According to r²SCAN, rhombohedral Al₄C₂Ge (No. 160) has a DOS at E_F of 0.235 states/eV per atom.

According to GGA-PBEsol, tetragonal As₂Co₂La (No. 139) has a DOS at E_F of 0.496 states/eV per atom, a spin polarization near E_F of 5.37 % and a maximum site-projected spin moment of 0.786 μ_B.

At the GGA-PBE level, a 2D sheet of SSeTi shows a DOS at E_F of 0.277 states/eV per atom.

According to GGA-PBE, a 2D sheet of MoTe₄W (uniaxial Δa/a_0 = -2%, with a the shortest lattice vector) has a DOS at E_F of 0.246 states/eV per atom.

According to GGA-PBEsol, body-centered cubic Ti has a DOS at E_F of 2.059 states/eV per atom and an average band velocity magnitude at E_F of 3.138 10⁵ m/s.

At the optB86b-vdW+U level, tetragonal NbO₆Sr₂Zr (No. 123) (constrained to the Sr₂ZrVO₆ lattice) shows a DOS at E_F of 0.228 states/eV per atom.

Measurements on Ni (Fm-3m) find a shear modulus of 75.8 GPa (polycrystal, 293 K, soft), a Young's modulus of 207 GPa (fcc, average) and a C11 of 250 GPa (298 K). According to LDA, Ni (Fm-3m) has a DOS at E_F of 1.633 states/eV per atom, an average band velocity magnitude at E_F of 2.981 10⁵ m/s, a spin polarization near E_F of -80.61 %, a Voigt–Reuss–Hill shear modulus of 114.9 GPa, a VRH-averaged elastic modulus E of 299.4 GPa and an elastic constant C11 of 347.4 GPa.

At the GGA-PBE level, cubic Cu₂Ru (No. 225) shows a DOS at E_F of 0.545 states/eV per atom, a spin polarization near E_F of -44.39 %, an elastic constant C11 of 125.5 GPa, an elastic constant C12 of 121.5 GPa, an elastic constant C44 of -5.27 GPa and a maximum site-projected spin moment of 1.433 μ_B.

According to rSCAN, cubic AlRe₂V (No. 216) has a DOS at E_F of 0.854 states/eV per atom and an average band velocity magnitude at E_F of 4.030 10⁵ m/s.

At the GGA-PBEsol level, SrRuO3 (Cmcm) (at 20 GPa) (remark: doubtful: the k-mesh, or the interpolation on it, may be too coarse) shows a DOS at E_F of 0.370 states/eV per atom.

At the GGA-PBE level, tetragonal Ca₂O₆RuTi (No. 87) shows a DOS at E_F of 0.260 states/eV per atom, a spin polarization near E_F of -99.99 % and a maximum site-projected spin moment of 1.377 μ_B.

At the PBEsol+D3(BJ) level, trigonal Al₃NSb₂ (No. 156) (-2.4% equibiaxial strain in (0001)) (remark: doubtful) shows a DOS at E_F of 0.373 states/eV per atom.